Calculated properties

| crystal | symmetry | system | functional | remark | result |
|---|---|---|---|---|---|
| Br adsorbed on clean W(110), coverage 14.2 nm⁻² | - | removal of one surface atom as WBr5(g), cell area 0.85 nm² | rev-vdW-DF2//r²SCAN+rVV10 | not checked against measurements; a rebuilt layer, which a real surface needn't reach; an upper bound | lowest removal energy found among the sites, with any ligands supplied by the surface -0.02 eV |
| monoclinic hafnium dioxide | - | Rh replacing Hf, charge 0, spin 1/2, about C1 symmetry, nucleus: O with 1 Rh at 1.96 Å and 2 Hf at 2.07 to 2.09 Å, 1.96 Å from the atom with the most spin | DFT-HSE06 | - | isotropic hyperfine parameter a for ¹⁷O -0.68 MHz; electron–nuclear dipolar coupling constant T for ¹⁷O (A∥ = A_iso + 2T) -3.86 MHz; ¹⁷O quadrupole coupling constant -6.60 MHz; EFG asymmetry (Vxx − Vyy)/Vzz 0.48; net spin within the atom's Voronoi cell 0.001 electrons; local p-channel spin population (PAW-sphere projection) -0.002 electrons |
| loss of one H atom from adsorbed HCO to the surface, forming CO* and H*, on Al-terminated NiAl(100) | - | - | rev-vdW-DF2 | not checked against measurements | energy of reaction with all species adsorbed separately 0.56 eV |
| MgO | Fm-3m | Ga on Mg's site next to interstitial H, charge -2, C3v symmetry, local vibrational mode: the 2nd highest of 2, 2-fold degenerate | DFT-r2SCAN | - | H→D isotope shift of the defect's harmonic vibrational frequency -460.5 cm^-1; harmonic frequency ratio r = ω(H)/ω(D) for deuterium substitution of the defect's hydrogen 1.391 |
| aqueous equilibrium [HfF3(OH)(H2O)2] + HF + H2O ⇌ [HfF4(H2O)4] | - | - | ωB97M-V/C-PCM//B3LYP-D4 with no outer waters | not checked against measurements, and ωB97M-V/SMD's mean absolute error on binding constants is 9.3 log units | common logarithm of the reaction equilibrium constant at 25 °C 7.0 |
| an extra Mn atom in hydrogenated amorphous silicon carbonitride (SiCN:H) with 39% H | - | charge +2, Fermi level at mid-gap, mean over cells' lowest sites | DD-PBE0 on r²SCAN geometries | not checked against measurements; the glass is a bond-switching model; the glass settled further in some cells | solution energy referenced to the isolated Mn atom -0.30 eV |
| aqueous H2O2–F⁻ oxidation of the Si–Si bond of SiHF2–SiH3 as a molecular model of silicon | - | +3 explicit H2O, [preassociated etchant] = 1 M, stepwise oxidation | ωB97M-V/SMD//B3LYP-D4 | this method missed its lab check; the change with temperature is unreliable | Gibbs free energy of activation ΔG‡ at 80 °C for the greatest climb from the reactants or any previously reached minimum (whether or not on the path) 64.0 kJ mol⁻¹; log10 of the per-bond transition state theory rate in s⁻¹ at 80 °C with 1 M preformed etchant complex 3.4 |
| amorphous In-Zn oxide (In:Zn = 5:1) | - | O atom (bonded to 2 In and 2 Zn at 1.98 to 2.53 Å), defect-free, quenched sample 6 | HSE06 on r²SCAN geometries | such values missed their lab check; a learned potential made the glass | ¹⁷O NMR quadrupolar coupling parameter C_Q 2.58 MHz |
| gaseous CoH2(SiH3)(PF3)3 | - | - | ωB97X-D3(BJ) | - | magnitude of the dipole moment 0.70 D |
| SiH3CH3* dissociation to SiH2CH3* + H* over Cl-precovered (10.3 nm⁻²), Si-terminated C54-TiSi2(111) | - | A = 1.36 nm² | harmonic transition-state theory on RPBE//rev-vdW-DF2 | the surface itself rearranges; the layer rearranges into a lower form than its reference; the layer has a lower arrangement that the search missed; the barrier may be too high, as the path starts above the reactants' lowest state; counts from the reactant's rearranged layer; the top may be too high, as its layer is in a higher form than the reactant's; may include a further rebuilding of the surface; the reactant is unbound in this method, so this means little | base-10 logarithm of the forward reaction rate constant in s⁻¹ at 200 °C -12.5; base-10 logarithm of the forward reaction rate constant in s⁻¹ at 300 °C -8.4; base-10 logarithm of the forward reaction rate constant in s⁻¹ at 400 °C -5.5 |
| gaseous RhO(OH)2 | - | name: dihydroxooxorhodium | binary-encounter-Bethe (BEB) theory on G0W0 levels//ωB97X-D3(BJ) | not checked against measurements | maximum total EI cross section 11.0 Å²; electron impact energy at maximum σ_ion 92 eV |
| aqueous oxidation of the Si-Si bond of SiH2-SiH2 in the ring SiH2(SiH2)4 (a cluster model of amorphous silicon) by H2O2 | - | reactants plus 3 explicit H2O, etchant conc. 1 M, multistep oxidative route | ωB97M-V/C-PCM//B3LYP-D4 | this method missed its lab check; in ωB97M-V/SMD it lies below a neighboring minimum, so is no barrier from that side | relative Gibbs free energy of TS1 (Si-O bond forming and 2 H transfers, 25 °C, separated reactants set to zero) 108.4 kJ mol⁻¹ |